DFT results

1. tetragonal Au5SiSb (P4/mmm), In substituting for Au (12-fold site), 1 of 20 replaced: r²SCAN unit cell dimension a 4.370 Å, c 6.987 Å, average distance from the impurity site to the 12 nearest atoms 3.071 Å, relative change in volume per atom 1.429 %
2. tetragonal CoPd2CuO (P4/mmm): PBEsol+SOC net magnetization 0.29 μ_B/atom
3. trigonal NbMo2RuN4 (P3m1), neutral Ru antisite on the Mo site (site 2 of 2), 32-atom supercell, referenced to the pure elements: optB88-vdW (remark: doubtful: it includes the strain energy of another functional's geometry) formation energy E_f 1.92 eV
4. RhPdZnGa, (110)-oriented film, ca. 8 Å thick: GGA-PBEsol WF 4.94 eV
5. TlInF3 (I4/mmm): HSE calculated direct gap E_g,dir 4.324 eV
6. monoclinic Na2BiSbO4 (C2), F substituting for O (3-fold site), 1 of 16 replaced: TM (remark: doubtful: it includes the strain energy of another functional's geometry) substitution energy E_sub -0.54 eV
7. orthorhombic MgSiN2, vanadium substituting for Si, 1 of 8 replaced: HISS calculated gap between the highest occupied and lowest unoccupied levels 3.996 eV, total spin magnetic moment of the cell 1 Bohr magnetons, maximum local spin moment 0.839 Bohr magnetons
8. hexagonal LaTiGe3 (P6_3/mmc), neutral La vacancy defect, 30-atom simulation cell: r²SCAN density of states within about 0.4 eV of the Fermi energy 0.358 states/eV per atom
9. Ta2VC2 (R-3m), (11-20) surface, 7.7 Å film: r2SCAN+SOC density of states within about 0.2 eV of the Fermi energy 0.616 states/eV per atom
10. orthorhombic Ca2ZnO3(010) (Immm), thickness t = 14.0 Å: r2SCAN+D3(BJ)-ATM ionization energy 4.33 eV
11. monoclinic Ga8N3P3Sb2 (Cm), Fe substituting for Ga (site 3 of 8), dopant: Fe, 12.5%: r2SCAN+rVV10 density of states within about 0.4 eV of the Fermi energy 0.116 states/eV per atom, spin polarization near E_F -28.91 %, total spin magnetic moment of the cell 3.776 Bohr magnetons, maximum local spin moment 3.180 Bohr magnetons
12. B2 CoSi, Ga substituting for Si, 1 of 16 replaced: PBEsol+DMFT largest paramagnetic-state d-shell local moment at long times 0.266 Bohr magnetons, largest instantaneous d-shell magnetic moment 1.321 Bohr magnetons
13. tetragonal Zn2Ga (I4/mmm), Ge substituting for Ga, 1 of 9 replaced: r²SCAN (remark: doubtful: the cells may differ in a second way, such as a distortion that only some of them made, so their differences needn't come from the stated change) unit cell dimension a 3.629 Å, c 7.350 Å, average distance from the impurity site to the 10 nearest atoms 2.724 Å, relative change in volume per atom 0.926 %
14. LiScSi2O6 clinopyroxene(001) (C2/c), thickness t = 7.5 Å: HSE ionization energy 6.93 eV
15. tetragonal TiNi2Ga(110) (P4/mmm), thickness t = 6.4 Å: GGA-PBEsol E_surf 1.50 J m⁻²
16. monoclinic Na2Te3Mo3O16 (C2), neutral interstitial Na, 24-atom simulation cell: PBEsol+DMFT largest paramagnetic-state d-shell local moment at long times 0.794 Bohr magnetons, largest instantaneous d-shell magnetic moment 1.643 Bohr magnetons
17. trigonal MgCdZnSe3 (P3m1), I substituting for Se (next to 1 Cd and 3 Mg), 1 of 12 replaced: PET-OMat-S (machine-learned potential) substitution energy E_sub 1.18 eV
18. SrNiTeO6 (P312): HSE calculated direct gap E_g,dir 3.335 eV
19. tetragonal Fe2Co(110) (I4/mmm), thickness t = 4.0 Å: GGA-PBEsol WF 4.87 eV
20. orthorhombic Pt5Cu2Ga(100) (Pbam), thickness t = 13.4 Å: HISS WF 4.91 eV
21. Cs3Cl2Br (P-3m1), (11-20) surface, 12.4 Å film: GGA-PBEsol EA 1.34 eV
22. tetragonal Rh3Zn (I4/mmm): r²SCAN unit cell dimension a 3.790 Å, c 7.566 Å
23. cubic LiTaIrAl (F-43m): HISS calculated direct gap E_g,dir 2.327 eV, m_h* (harmonic average over directions) 0.330 m₀
24. monoclinic Co3Tl2O8 (C2/m): r²SCAN net magnetization 0.08 μ_B/atom